We ran r2SCAN on a neutral Si-on-Co antisite (Si_Co) in SrCoSi (space group P4/nmm) (24-atom supercell, elemental reference states) and found that its defect formation energy is 1.03 eV.
We ran MACE-MPA-0+D3(BJ) (machine-learned potential) on a neutral Ga vacancy (V_Ga) (site 1 of 2) in In2GaAlP4 (space group Pm) (32-atom supercell, elemental reference states) and found that its defect formation energy is 3.06 eV.
When Hf4AuZnC2 (space group P-6m2) is calculated with PBEsol, the density of states within about 0.4 eV of the Fermi level is 0.608 states/eV per atom.
We ran r2SCAN on Pd replacing Al (Pd_Al) in AlN (space group Fm-3m) (1 in every 27 substituted) and found that its substitution energy is 6.61 eV.
We ran PBEsol on the (100) surface of CoNi2Cu (space group I4/mmm) (5.2 Å film) and found that its density of states within about 0.2 eV of the Fermi level is 1.390 states/eV per atom, its spin polarisation near the Fermi level is -77.36 % and its largest spin moment on one atom is 1.914 μB.
We ran r2SCAN+rVV10 on C replacing N (C_N) in Ba4N2F (space group R-3m) (1 in every 8 substituted) (remark: doubtful: it includes the strain energy of another functional's geometry) and found that its substitution energy is 3.20 eV.
When the CaMnF6(1 0 0) surface (space group C2/m) (11.7 Å thick layer) is calculated with HSEsol (remark: doubtful: it includes the strain energy of another functional's geometry), the surface energy is 0.32 J/m2.
We ran HSE03 on the (110) surface of Cs2GeBr6 (space group Fm-3m) (3.8 Å film) and found that its electron affinity is 4.37 eV.
We ran TPSS on the arsenopyrite-type IrN2(0 1 0) surface (7.3 Å thick layer) (remark: doubtful: it includes the strain energy of another functional's geometry) and found that its surface energy is 2.34 J/m2.
When the neutral Bi self-interstitial (Bi_i) in Sr8ZnBi5 (space group I-4) (28 atoms/cell) is calculated with HISS (remark: doubtful: a label or description may not fit the structure that was computed), the density of states within about 0.4 eV of the Fermi level is 0.175 states/eV per atom.
When YSeO3F (space group P2_1/c) is calculated with HSE06, the volume is 13.6 Å³/atom.
When NaUO4 (space group R-3m) is calculated with r2SCAN, the density of states within about 0.4 eV of the Fermi level is 0.384 states/eV per atom.